r2SCAN run on Ta2SeS2 in P21/m, #11 finished: real relative permittivity (n² − k²) at 633 nm = 8.5, imaginary part of the dielectric function at 633 nm = 5.5
r2SCAN run on BaAu2Zn3 in C2/m, #12 finished: real relative permittivity (n² − k²) at 633 nm = -13, imaginary part of the dielectric function at 633 nm = 15
r2SCAN run on Hf2ZnGa in P4/mmm, #123 finished: real relative permittivity (n² − k²) at 633 nm = 1.9, imaginary part of the dielectric function at 633 nm = 19
r2SCAN run on Ba2AgZn4Ga3 in P-4m2, #115 finished: real relative permittivity (n² − k²) at 633 nm = -6.2, imaginary part of the dielectric function at 633 nm = 21
r2SCAN run on Ho (holmium) in Fm-3m, #225 finished: real relative permittivity (n² − k²) at 633 nm = -3.5, imaginary part of the dielectric function at 633 nm = 17
r²SCAN+rVV10 run on BaSn2Sb2 in R-3m, #166 finished: real relative permittivity (n² − k²) at 633 nm = 23, imaginary part of the dielectric function at 633 nm = 22
r2SCAN run on Ti5P3 in P63/mcm, #193 finished: real relative permittivity (n² − k²) at 633 nm = -4.1, imaginary part of the dielectric function at 633 nm = 21
r2SCAN run on Ba2Sn3Ge in Pmm2, #25 finished: real relative permittivity (n² − k²) at 633 nm = 1.8, imaginary part of the dielectric function at 633 nm = 13
r2SCAN run on Pd4Ag3Sn in I4/mmm finished: real relative permittivity (n² − k²) at 633 nm = -6.9, imaginary part of the dielectric function at 633 nm = 15
r2SCAN run on Nb4C3As in P63/mmc, #194 finished: real relative permittivity (n² − k²) at 633 nm = -6.4, imaginary part of the dielectric function at 633 nm = 33
r2SCAN run on Y2Ag3ZnAl4 in P-4m2, #115 finished: real relative permittivity (n² − k²) at 633 nm = -0.60, imaginary part of the dielectric function at 633 nm = 9.2
r²SCAN+rVV10 run on NiZr2Te4 in Cm, #8 finished: real relative permittivity (n² − k²) at 633 nm = 7.4, imaginary part of the dielectric function at 633 nm = 12
r2SCAN run on ZrTi2ZnN in P4/mmm finished: real relative permittivity (n² − k²) at 633 nm = 6.7, imaginary part of the dielectric function at 633 nm = 22
r2SCAN run on Zr2Cu in I4/mcm, #140 finished: real relative permittivity (n² − k²) at 633 nm = -9.9, imaginary part of the dielectric function at 633 nm = 19
r2SCAN run on Ba4Rh3NbO12 in R-3m, #166 finished: real relative permittivity (n² − k²) at 633 nm = 5.9, imaginary part of the dielectric function at 633 nm = 0.44
r²SCAN+rVV10 run on La2PbSe in I41/amd, #141 finished: real relative permittivity (n² − k²) at 633 nm = 4.9, imaginary part of the dielectric function at 633 nm = 9.1
r2SCAN run on MgPd2Sb in P63/mmc, #194 finished: real relative permittivity (n² − k²) at 633 nm = 3.5, imaginary part of the dielectric function at 633 nm = 18
r2SCAN run on Cu5Zn4 in I4/mmm, #139 finished: real relative permittivity (n² − k²) at 633 nm = -13, imaginary part of the dielectric function at 633 nm = 3.1
r2SCAN run on Zr3Co2Zn3 in P-62m, #189 finished: real relative permittivity (n² − k²) at 633 nm = 0.00, imaginary part of the dielectric function at 633 nm = 25
r2SCAN run on LaNiRhGaP in P4/nmm finished: real relative permittivity (n² − k²) at 633 nm = -1.4, imaginary part of the dielectric function at 633 nm = 18
r2SCAN run on Mg2Ir2P in P4/mbm, #127 finished: real relative permittivity (n² − k²) at 633 nm = 7.4, imaginary part of the dielectric function at 633 nm = 8.0
r2SCAN run on ScAg4In in P6/mmm finished: real relative permittivity (n² − k²) at 633 nm = -6.7, imaginary part of the dielectric function at 633 nm = 7.9
r2SCAN run on Sr2Au2Zn in C2/m, #12 finished: real relative permittivity (n² − k²) at 633 nm = -8.2, imaginary part of the dielectric function at 633 nm = 11
r2SCAN run on Ba3Ag4Al4 in I-43m, #217 finished: real relative permittivity (n² − k²) at 633 nm = -0.95, imaginary part of the dielectric function at 633 nm = 18